Simulation summary

trigonal hafnium zirconium selenide HfZr2Se6 in P-3m1, 2 GPa
functional: GGA-PBE
volume per atom: 23.2 A^3/atom

InAlO3 in P63/mmc, +1% biaxial strain in the (10-10) plane
functional: GGA-PBE
electron effective mass m*: 0.26 m0